According to r²SCAN, orthorhombic Mg3TaRh4 (Pmmm) has a volumetric mass density of 9.14 g/cm^3, an energy above the convex hull of competing phases of 30 meV atom⁻¹, a cohesive energy per atom of 4.99 eV atom⁻¹ and a DOS at the Fermi level of 0.34 per eV per atom. At the r²SCAN level, rhombohedral TiNbC2 (R-3m) shows a volumetric mass density of 6.39 g/cm^3, an energy above the convex hull of competing phases of 7 meV atom⁻¹, a cohesive energy per atom of 7.42 eV atom⁻¹ and a DOS at the Fermi level of 0.30 per eV per atom. At the r2SCAN+U level, CuP3O9 (P212121) shows a volumetric mass density of 3.28 g/cm^3 and an energy above the convex hull of competing phases of 59 meV atom⁻¹. At the r²SCAN level, MnP-type ZrTe shows a volumetric mass density of 7.31 g/cm^3, an energy above the convex hull of competing phases of 26 meV atom⁻¹ and a DOS at the Fermi level of 0.37 per eV per atom. According to r²SCAN, tetragonal AgPN2 (I-42d) has a volumetric mass density of 6.28 g/cm^3, an energy above the convex hull of competing phases of 114 meV atom⁻¹ and a cohesive energy per atom of 4.13 eV atom⁻¹. According to r2SCAN+U, tetragonal FeGeSbO6 (P42nm) has a volumetric mass density of 6.10 g/cm^3 and an energy above the convex hull of competing phases of 8 meV atom⁻¹. At the r2SCAN+rVV10 level, NaInGe2O6 (C2/c) shows a volumetric mass density of 5.09 g/cm^3, an energy above the convex hull of competing phases of -9 meV atom⁻¹ and a cohesive energy per atom of 4.86 eV atom⁻¹. According to r²SCAN, hexagonal La3Pd2In3 (P-62m) has a volumetric mass density of 7.61 g/cm^3, an energy above the convex hull of competing phases of 50 meV atom⁻¹, a cohesive energy per atom of 4.18 eV atom⁻¹ and a DOS at the Fermi level of 0.71 per eV per atom. At the r²SCAN level, CuSc5S8 (F-43m) shows a volumetric mass density of 3.06 g/cm^3, an energy above the convex hull of competing phases of 40 meV atom⁻¹ and a cohesive energy per atom of 5.36 eV atom⁻¹. At the r2SCAN+rVV10 level, rhombohedral Bi2SeS2 (R3m) shows a volumetric mass density of 6.88 g/cm^3, an energy above the convex hull of competing phases of 17 meV atom⁻¹ and a cohesive energy per atom of 3.22 eV atom⁻¹. According to r2SCAN+rVV10, orthorhombic CaB2C6 (Amm2) has a volumetric mass density of 2.17 g/cm^3, an energy above the convex hull of competing phases of 55 meV atom⁻¹ and a cohesive energy per atom of 6.98 eV atom⁻¹. At the r2SCAN+rVV10 level, tetragonal RhAuBi4 (P4/mmm) shows a volumetric mass density of 11.93 g/cm^3, a cohesive energy per atom of 3.39 eV atom⁻¹ and a DOS at the Fermi level of 0.33 per eV per atom. At the r²SCAN level, orthorhombic Tb3FeB7 (Cmcm) shows a volumetric mass density of 8.02 g/cm^3, an energy above the convex hull of competing phases of 12 meV atom⁻¹ and a DOS at the Fermi level of 0.18 per eV per atom. At the r2SCAN+rVV10 level, KSn4Se8 (R-3m) shows a volumetric mass density of 4.58 g/cm^3, a cohesive energy per atom of 3.36 eV atom⁻¹ and a DOS at the Fermi level of 0.23 per eV per atom. At the r²SCAN level, orthorhombic MnNi5 (Cmmm) shows a volumetric mass density of 8.78 g/cm^3, an energy above the convex hull of competing phases of 7 meV atom⁻¹, a cohesive energy per atom of 4.53 eV atom⁻¹ and a DOS at the Fermi level of 0.63 per eV per atom. At the r²SCAN level, BaLa2O2 (I4/mmm) shows a volumetric mass density of 4.33 g/cm^3, an energy above the convex hull of competing phases of 15 meV atom⁻¹, a cohesive energy per atom of 5.55 eV atom⁻¹ and a DOS at the Fermi level of 0.23 per eV per atom. According to r2SCAN+rVV10, tetragonal CaCuN (P42/mmc) has a volumetric mass density of 4.34 g/cm^3, an energy above the convex hull of competing phases of -56 meV atom⁻¹ and a cohesive energy per atom of 4.40 eV atom⁻¹. According to r2SCAN+rVV10, orthorhombic BaYCuTe3 (Cmcm) has a volumetric mass density of 6.01 g/cm^3, an energy above the convex hull of competing phases of -33 meV atom⁻¹ and a cohesive energy per atom of 4.50 eV atom⁻¹. According to rev-vdW-DF2, trigonal Mg2Ga2S5 (P-3m1) has a volumetric mass density of 3.17 g/cm^3 and an energy above the convex hull of competing phases of 5 meV atom⁻¹. At the r2SCAN+rVV10 level, SrZn2Sb2 (P-3m1) shows a volumetric mass density of 5.73 g/cm^3, an energy above the convex hull of competing phases of -34 meV atom⁻¹, a cohesive energy per atom of 2.77 eV atom⁻¹ and a DOS at the Fermi level of 0.01 per eV per atom. At the r2SCAN+rVV10 level, monoclinic Ti4Ni2As3 (P21/m) shows a volumetric mass density of 6.88 g/cm^3, an energy above the convex hull of competing phases of 32 meV atom⁻¹, a cohesive energy per atom of 5.17 eV atom⁻¹ and a DOS at the Fermi level of 0.66 per eV per atom. According to r²SCAN, orthorhombic SrSc2Te4 (Pnma) has a volumetric mass density of 5.24 g/cm^3, an energy above the convex hull of competing phases of 0 meV atom⁻¹ and a cohesive energy per atom of 4.32 eV atom⁻¹. According to r²SCAN, AgCuZnSnTe4 (I-4) has a volumetric mass density of 5.91 g/cm^3, an energy above the convex hull of competing phases of 5 meV atom⁻¹ and a cohesive energy per atom of 2.85 eV atom⁻¹. According to r²SCAN, tetragonal CaRuGe (P4/nmm) has a volumetric mass density of 5.74 g/cm^3, an energy above the convex hull of competing phases of -46 meV atom⁻¹, a cohesive energy per atom of 4.69 eV atom⁻¹ and a DOS at the Fermi level of 0.33 per eV per atom.